First-principles data

| formula | system | theory | remark | result |
|---|---|---|---|---|
| amorphous In-Zn-O with In:Zn = 1:1 | O atom (bonded to 2 In and 2 Zn; 2.94 Å from the defect) at an O vacancy holding two H (charge +2; as one H on metal and a hydroxyl; the missing O was bonded to 3 In; nearest metals In at 1.9 Å, In at 2.3 Å, In at 2.7 Å, Zn at 3.3 Å and Zn at 3.4 Å) | r2SCAN | not checked against measurements; a learned potential made the glass; includes a lasting rearrangement of the glass; without the cell's charged background, about 0.2 eV higher per unit of positive charge; with the core hole its sign may differ | initial-state contribution to the O 1s binding energy shift from the average over O atoms in the defect-free film 0.08 eV; O 1s binding energy shift in the initial-state approximation, relative to the same atom without the defect 0.01 eV |
| •As≡Ga3 dangling bond with an added H, near the interface of HfO2 on GaAs(110) | 1.1 Å into the GaAs from interface 2, lower (110) face of GaAs against HfO2 | r2SCAN | one site in one model; one charge is only metastable; a lower structure may be missing; a nearby site is lower; a lower state of another sort isn't counted; includes a wider rearrangement of the stack; its depth differs with its charge; the same calculation in HSE06 missed its lab check | ε(0/-2) − E_VBM, GaAs 1.14 eV |